Simulation summary

We ran HSE06+D3(BJ) on aluminium oxybromide (Pmmn, orthorhombic) (remark: doubtful) and found that its hole eff. mass (directional harmonic avg.) is 1.044 m0.